According to HSE, neutral Se on the S site (site 1 of 9) in a sheet of ordered W0.4Mo0.6S1.8Se0.2 (30-atom supercell, elemental reference states) has a formation enthalpy of 0.33 eV.